Compound & Space group & System & Method & Remark & Result \\
\hline
orthorhombic SiS (silicon(II) sulfide) & Cmc21 & - & perturbation theory (r2SCAN) & - & ε_∞ used in AMSET 7.1 \\
NdGeTaO6 & P312 & - & r2SCANh & 4f levels left out & theoretical lowest direct bandgap 5.08 eV; theoretical E_gap with SO coupling 4.90 eV \\
monoclinic Si2Se3 & C2 & - & DFT (r2SCAN) & - & volume 28 Å^3/atom \\
hexagonal ScMgB4 & P6/mmm & spin-orbit: if heavy & DFT (r2SCAN) & - & r2SCAN square-wire resistivity ρ (w = 8 nm, T = 300 K, any SOC correction included) 20.3 uOhm cm \\
tetragonal YRhAl5 & P4/mmm & - & DFT (r2SCAN) & - & volume 18 Å^3/atom \\
NbMo2Al & Ama2 & - & DFT (r2SCAN) & - & ratio of the second-largest to the largest principal plasma energy 0.97; α_sol (flat surface) 38 %; visible light transmission (VLT) at 10 nm film thickness 16 %; LSPR quality factor −ε′/ε″ (λ = 633 nm) 0.00; reflectance (633 nm) 57 %; polarization contrast in reflectance at 633 nm 1 points \\
tetragonal Cu4WO5 & I-4 & - & r2SCAN+U & - & magnetic moment per atom 0.0 μB per atom \\
orthorhombic Sc3InO2 & Pmmn & (101) slab & DFT (r2SCAN) & - & E_vac − E_F 3.5 eV \\